Calculated properties

[PBEsol] tetragonal SrLaGaO4 in I4mm, +1.5% biaxial strain in the (110) plane: energy relative to the unstrained cell = 4.766 meV/atom, mean in-plane stress, positive in tension = 3.968 GPa